Simulation summary

| Crystal | System | Functional | Remark | on-site spring constant k_min of hafnium in the most compliant direction [eV/Å²] | Intermediate principal value of the onsite force-constant tensor Φii of the hafnium atom [eV/Å²] | Hf self-force constant along the stiffest principal axis [eV/Å²] |
|---|---|---|---|---|---|---|
| gallium(III) arsenide | Hf(Ga), electrically neutral, paramagnetic with 1 unpaired e⁻ | DFT-HSE06 | from a small supercell, whose images affect the defect strongly; the force constants are rough | 13.3 | 14.0 | 14.0 |